MnS (manganese monosulfide) [P6₃/mmc] / WC (remark: not the ground state) / magnetic moment: 2.1 μB per atom
Ag₂TiWO₆ [R3] / DFT-PBE / formation energy: -1.7 eV per atom
In2Al3Sb5 [R3m] / PW91 / hole mass (harmonic mean over directions): 0.071 m_e
Sc3GaAlN5 [Cm] / MACE-MPA-0 (machine-learned potential) / volume: 11 Å³ per atom